Simulation summary

[transition-state theory on rev-vdW-DF2//r²SCAN+rVV10] clean cobalt (0001) surface, reaction Ru(EtCp)2 → C14H17Ru* + H* (by C-H scission; Ru(EtCp)2 = bis(ethylcyclopentadienyl)ruthenium) at a full inhibitor layer of (dimethylamino)trimethylsilane (bound by SiMe3(NMe2) → SiC5H14N* + ½ H2; 2.0 per nm²), 1.47 nm² supercell, gas pressure 10 Pa (remark: not checked against measurements; assumes that the H is carried off; the inhibitors move aside, over an unknown barrier; with estimated vibrations): log10 of the site-normalised net rate (s⁻¹) at 150 °C, parallel reactions not considered = -3.8, log10 of the site-normalised net rate (s⁻¹) at 250 °C, parallel reactions not considered = -3.3, log10 of the site-normalised net rate (s⁻¹) at 350 °C, parallel reactions not considered = -2.9
[HSE06-D3//r²SCAN+rVV10] SiH₂Cl₂ on the clean bixbyite In₂O₃(111) surface, coverage 0.56 per nm², reacted: split into SiH2Cl (on O) and Cl (on In), 1 Si-Cl bond opened (remark: not checked against measurements; other products may be lower): E_ads for reactive adsorption from the gas phase (negative if exothermic) = -3.18 eV